Calculated properties

Calculations on a regular Ga atom (as a self-trapping site) near the interface of amorphous SiO2 on amorphous InGaZnO4 (model 2) (6.1 Å deep in the a-InGaZnO4 layer measured from interface 2, bonded to 4 O) with TASK (remark: one site in one model; shallow levels aren't counted) yield a most stable charge state over the full E_F range of the a-InGaZnO4 bandgap of 0.00 e.

With DFT (r2SCAN), we obtain for substitutional Sn on an Ga site near the amorphous Al2O3/amorphous InGaZnO4 interface (in the amorphous InGaZnO4, 0.6 Å away from interface 1) (remark: one site in one model; shallow levels aren't counted) a most stable charge state over the full E_F range of the a-InGaZnO4 bandgap of 1 e.